DFT results

formula; symmetry; functional; result
Y8NiSe4S3; R-3m; r²SCAN; "ħω_p (intraband, unscreened) 2.51 eV; lowest principal unscreened plasma frequency 2.46 eV; lowest plasmon energy ħω_pl 16.87 eV; −Re(ε)/Im(ε) at a wavelength of 633 nm 0.28; solar absorptance at zero transmittance 54 %; visible light transmittance of a 10 nm film 63 %"
SrNi3Si2; P63/mmc; r²SCAN; "ħω_p (intraband, unscreened) 5.21 eV; lowest principal unscreened plasma frequency 0.76 eV; lowest plasmon energy ħω_pl 15.42 eV; −Re(ε)/Im(ε) at a wavelength of 633 nm 0.28; solar absorptance at zero transmittance 40 %; visible light transmittance of a 10 nm film 43 %"
YNi3B; Imma; r²SCAN; "ħω_p (intraband, unscreened) 2.51 eV; lowest principal unscreened plasma frequency 2.03 eV; lowest plasmon energy ħω_pl 9.63 eV; −Re(ε)/Im(ε) at a wavelength of 633 nm 0.41; solar absorptance at zero transmittance 39 %; visible light transmittance of a 10 nm film 27 %"
La3CO2; Immm; r²SCAN; "ħω_p (intraband, unscreened) 4.05 eV; lowest principal unscreened plasma frequency 3.92 eV; lowest plasmon energy ħω_pl 11.97 eV; solar absorptance at zero transmittance 61 %; visible light transmittance of a 10 nm film 66 %; hyperbolic window width 0.00 eV"
DyPt4In; F-43m; r²SCAN; "ħω_p (intraband, unscreened) 3.72 eV; lowest plasmon energy ħω_pl 13.12 eV; solar absorptance at zero transmittance 42 %; visible light transmittance of a 10 nm film 15 %; average interband ε₂ between 800 and 2500 nm 37"
L21 YbPd2Sn; -; r²SCAN; "ħω_p (intraband, unscreened) 5.29 eV; lowest plasmon energy ħω_pl 13.49 eV; −Re(ε)/Im(ε) at a wavelength of 633 nm 0.66; solar absorptance at zero transmittance 38 %; visible light transmittance of a 10 nm film 40 %; average interband ε₂ between 800 and 2500 nm 21"
Sr3Rh; Cmcm; r²SCAN+rVV10; "ħω_p (intraband, unscreened) 2.66 eV; lowest principal unscreened plasma frequency 2.27 eV; lowest plasmon energy ħω_pl 5.98 eV; −Re(ε)/Im(ε) at a wavelength of 633 nm 0.36; solar absorptance at zero transmittance 46 %; visible light transmittance of a 10 nm film 39 %"
Fe3Co4Ge2; P-3m1; r²SCAN; "ħω_p (intraband, unscreened) 5.66 eV; lowest principal unscreened plasma frequency 5.29 eV; solar absorptance at zero transmittance 41 %; visible light transmittance of a 10 nm film 21 %; average interband ε₂ between 800 and 2500 nm 20"